Calculated properties

| crystal | symmetry | method | heat of formation [eV atom⁻¹] | lab value |
|---|---|---|---|---|
| Na4SiO4 | P-1, No. 2 | r2SCAN | -2.28 | formation enthalpy = -503.5 kcal/mol (298 K) |
| IrIn6O12 | R-3, No. 148 | r2SCAN | -1.59 | - |